DFT results

With DFT-HSE06, we obtain for orthorhombic PtSi a density of states within about 0.4 eV of the Fermi level of 0.187 states/eV per atom.

Calculations on Br at the S position (Br_S) (next to 3 Ta) in trigonal Ta₂Sn₃S₂Se₈ (P3m1, #156) (substitution level 1/6) with DFT (LDA) yield a density of states within about 0.4 eV of the Fermi level of 0.301 states/eV per atom.

Calculations on vanadium at the Cr position (site 1 of 2) in orthorhombic Cr₃C₂ (Cmcm, #63) (substitution level 1/18) with r2SCAN+rVV10 yield a density of states within about 0.4 eV of the Fermi level of 0.720 states/eV per atom.

Calculations on orthorhombic MnCoB₂ (Pmc2₁, #26) with AM05 yield a density of states within about 0.4 eV of the Fermi level of 0.750 states/eV per atom, a spin polarisation near the Fermi level of -27.14 % and a largest spin moment on one atom of 1.488 μB.

Calculations on a neutral vacant O site (Va_O) (next to 2 Cr and 4 Mg) in tetragonal Mg₆VCrO₈ (P4/mmm, #123) (calculated in a cell of 32 atoms) with DFT-PBEsol yield a density of states within about 0.4 eV of the Fermi level of 0.104 states/eV per atom, a spin polarisation near the Fermi level of 7.98 %, a net spin moment of the cell of 2 μB and a largest spin moment on one atom of 3.185 μB.

Calculations on orthorhombic Rh₅In₆ (Immm, #71) with DFT-HSE06 yield a density of states within about 0.4 eV of the Fermi level of 0.312 states/eV per atom.

With rev-vdW-DF2, we obtain for tetragonal ordered W₀.₅Mo₀.₅Si (P4mm, #99) a density of states within about 0.4 eV of the Fermi level of 0.332 states/eV per atom.

Calculations on a neutral Pd-on-Te antisite defect (Pd_Te) (site 1 of 5) in triclinic Zr₂Pd₃Te₁₀ (P1̄, #2) (calculated in a cell of 30 atoms) with r2SCAN+rVV10 yield a density of states within about 0.4 eV of the Fermi level of 0.409 states/eV per atom.

With r2SCAN+SOC, we obtain for rhombohedral Sc₄Ag₂CuAl (R3̄m, #166) a density of states within about 0.4 eV of the Fermi level of 0.752 states/eV per atom.

With DFT-PBEsol, we obtain for trigonal Y₃Se₂ (P3̄m1, #164) a density of states within about 0.4 eV of the Fermi level of 0.720 states/eV per atom.

Calculations on Pb substituting for Al (next to 12 Ag) in Ag7Al3 (P-1) (1 in 9) with DFT (LDA) yield a density of states within about 0.4 eV of the Fermi level of 0.273 states/eV per atom.

Calculations on Ru4Pd2Ni2Si5Ge3 (Cm) with DFT-PBEsol yield a density of states within about 0.4 eV of the Fermi level of 0.344 states/eV per atom and an energy of mixing from Ru2PdNiGe4 and Ru2PdNiSi4 in the Pm structure of 11.48 meV/atom.

With r2SCAN+rVV10, we obtain for a neutral Rh interstitial (Rhᵢ) in trigonal Zr₃RhGa₅ (P31m, #157) (calculated in a cell of 27 atoms) a density of states within about 0.4 eV of the Fermi level of 0.360 states/eV per atom.

With DFT-r2SCAN, we obtain for a neutral vanadium-on-Pd antisite defect (site 3 of 4) in tetragonal YV₂Pd₉ (P4/mmm, #123) (calculated in a cell of 24 atoms) a density of states within about 0.4 eV of the Fermi level of 0.677 states/eV per atom, a spin polarisation near the Fermi level of 54.46 %, a net spin moment of the cell of 9.147 μB and a largest spin moment on one atom of 1.988 μB.

With SOGGA, we obtain for a neutral H interstitial defect (Hᵢ) in trigonal Ba₃ZrCr₂O₉ (P3̄m1, #164) (calculated in a cell of 30 atoms) a density of states within about 0.4 eV of the Fermi level of 0.326 states/eV per atom, a spin polarisation near the Fermi level of 97.27 %, a net spin moment of the cell of 9.001 μB and a largest spin moment on one atom of 2.129 μB.

With DFT-r2SCAN, we obtain for orthorhombic Hf₄C₃O (Cmmm, #65) a density of states within about 0.4 eV of the Fermi level of 0.216 states/eV per atom.

Calculations on trigonal Sr₃Mg₂Au₄Ga₂ (P3̄m1, #164) with DFT-PBEsol yield a density of states within about 0.4 eV of the Fermi level of 0.523 states/eV per atom.

Calculations on HfZr3Cr2Mn6 (R3m) with DFT-r2SCAN (remark: doubtful) yield a density of states within about 0.4 eV of the Fermi level of 0.658 states/eV per atom, a spin polarisation near the Fermi level of 1.70 % and a largest spin moment on one atom of 2.176 μB.

Calculations on F at the S position (F_S) (6-fold site) in hexagonal Nb₃S₄ (P6₃/m, #176) (substitution level 1/16) with GFN1-xTB (tight binding) yield a density of states within about 0.4 eV of the Fermi level of 0.996 states/eV per atom.

With DFT-PBEsol, we obtain for Ni at the Cr position (Ni_Cr) (site 1 of 3) in trigonal Cr₃HfTi₂N₆ (P3m1, #156) (substitution level 1/12) a density of states within about 0.4 eV of the Fermi level of 0.499 states/eV per atom and a largest spin moment on one atom of 2.124 μB.

With DFT-r2SCAN, we obtain for monoclinic Mg₂La₃Ga₉ (C2/m, #12) a density of states within about 0.4 eV of the Fermi level of 0.345 states/eV per atom.

Calculations on a neutral vacant C site (Va_C) in rhombohedral Zr₃TaC₂N₂ (R3̄m, #166) (calculated in a cell of 32 atoms) with MGGAC yield a density of states within about 0.4 eV of the Fermi level of 0.290 states/eV per atom.

Calculations on cubic CeCr₄Mn₃O₁₂ (Im3̄, #204) with DFT-PBEsol (remark: not the ground state; doubtful: the average over energy may be far from the value at the Fermi level itself, and can even change the other way) yield a density of states within about 0.4 eV of the Fermi level of 0.589 states/eV per atom.

With DFT-r2SCAN, we obtain for tetragonal TiCu₂Al (P4mm, #99) a density of states within about 0.4 eV of the Fermi level of 0.425 states/eV per atom.

Calculations on Ti at the W position (Ti_W) (site 1 of 4) in trigonal Ta₂W₄CN₅ (P3m1, #156) (25% Ti doping) with vdW-DF2 yield a density of states within about 0.4 eV of the Fermi level of 0.378 states/eV per atom.

With rVV10, we obtain for I at the Se position (I_Se) (site 6 of 8) in monoclinic ordered Hf₀.₅Zr₀.₅TaSe₄ (Cm, #8) (substitution level 1/16) a density of states within about 0.4 eV of the Fermi level of 0.428 states/eV per atom.

Calculations on Fe2Co4InGa (P4/mmm) with r2SCAN+SOC yield a density of states within about 0.4 eV of the Fermi level of 0.579 states/eV per atom, a largest spin moment on one atom of 3.030 μB and a largest orbital moment on one atom, in size of 0.050 μB.

Calculations on a neutral Au-on-Mg antisite in BaMgAu (P-6m2) (24-atom cell) with HISS yield a density of states within about 0.4 eV of the Fermi level of 0.608 states/eV per atom.

With DFT (LDA), we obtain for a neutral vacant Pd site (Va_Pd) (site 2 of 5) in tetragonal HfPd₁₄Ag (P4/mmm, #123) (calculated in a cell of 32 atoms) a density of states within about 0.4 eV of the Fermi level of 1.137 states/eV per atom.

Calculations on Co substituting for Bi in rhombohedral Bi (R-3m) (1 in 32) with OFR2 (remark: doubtful) yield a density of states within about 0.4 eV of the Fermi level of 0.335 states/eV per atom.

With DFT-HSE06, we obtain for Zr at the Nb position (Zr_Nb) (15-fold site) in rhombohedral Nb₆Zn₇ (R3̄m, #166) (substitution level 1/24) a density of states within about 0.4 eV of the Fermi level of 0.450 states/eV per atom.

With DFT-HSE06, we obtain for orthorhombic Zr₃Ni₄Ge₂Si₂ (Immm, #71) a density of states within about 0.4 eV of the Fermi level of 0.270 states/eV per atom.